r²SCAN+U predicts that Ga5Cr3O12 [P2_1/m] (remark: the magnetic order is undecided) has a max. atomic moment of 2.45 Bohr magnetons, a J_s of 0.17 T and an energy change from FM to the most stable non-FM ordering of -0.9 meV per magnetic atom.
r²SCAN+rVV10 predicts that the (1-10) Cd2Be3Se4S surface [P1] has a surface energy σ of 0.55 J/m2.
r2SCAN predicts that the (110) Ni2ZnSi surface [Fm-3m] (without spin polarization) has a surface energy σ of 1.38 J/m2.
HSE06 predicts that Cs2SnTe4 [P-1] has a calculated smallest direct gap of 1.48 eV.